First-principles data

At the transition-state theory on RPBE//r2SCAN+rVV10 level, the reaction O-AlMe2* + NH2 → O-AlMe(CH2)* + NH3 (hydrogen abstraction by a radical; following O-H* + AlMe3 → O-AlMe2* + CH4; the grafted Al is bonded to one O and one OH of the surface) on α-cristobalite SiO2(101) slab with 4.9 single Si–OH groups per square nanometer of surface (1.63 nm² supercell) (remark: not checked against measurements; depends by tenths of an eV on whether the radical is hydrogen-bonded; depends on whether the radical takes a hydrogen bond) shows a log10 of the gas-surface reaction rate per available site (s⁻¹) at a reactant partial pressure of 1 Torr and 100 °C of 2.6, a log10 of the gas-surface reaction rate per available site (s⁻¹) at a reactant partial pressure of 1 Torr and 200 °C of 2.5, a log10 of the gas-surface reaction rate per available site (s⁻¹) at a reactant partial pressure of 1 Torr and 300 °C of 2.6 and a log10 of the gas-surface reaction rate per available site (s⁻¹) at a reactant partial pressure of 1 Torr and 400 °C of 2.6.

According to transition-state theory on RPBE//r2SCAN+rVV10, the etch step (*Si)2(*SiCl)SiCl + HCl(g) → (*Si)2SiCl2 + *SiHCl (HCl breaking the Si-Si dimer bond) on mono-Cl-terminated Si(100)-(2×1) (one Cl bonded to each dimer atom) (1.18 nm² surface cell) (remark: r2SCAN+rVV10 missed its lab check on barriers; a lower path may exist) has a base-10 logarithm of the forward rate per unoccupied site in s⁻¹, from the gas at 1 Torr, 25 °C of -36.3, a base-10 logarithm of the forward rate per unoccupied site in s⁻¹, from the gas at 1 Torr, 250 °C of -19.6 and a base-10 logarithm of the forward rate per unoccupied site in s⁻¹, from the gas at 1 Torr, 600 °C of -10.6.

At the transition-state theory on ωB97M-V//r2SCAN+rVV10 level, the etch step (*Ge)2(*GeH)SiH + HCl(g) → (*Ge)2SiHCl + *GeH2 (HCl breaking the Si-Ge dimer bond) on Si0.5Ge0.5(100)-(2×1), with one H on each dimer atom (at a site where one Si atom starts bonded to H at 1.49, Ge at 2.38, Ge at 2.39, Ge at 2.44 Å, 1.22 nm² cell) (remark: r2SCAN+rVV10 missed its lab check on barriers; one random arrangement of the alloy) shows a base-10 logarithm of the forward rate per unoccupied site in s⁻¹, from the gas at 1 Torr, 25 °C of -20.2, a base-10 logarithm of the forward rate per unoccupied site in s⁻¹, from the gas at 1 Torr, 250 °C of -10.1, a base-10 logarithm of the forward rate per unoccupied site in s⁻¹, from the gas at 1 Torr, 600 °C of -4.7, a log10 of the rate constant (s⁻¹) from the adsorbed state at 25 °C of -14.4 and a log10 of the rate constant (s⁻¹) from the adsorbed state at 250 °C of -3.5.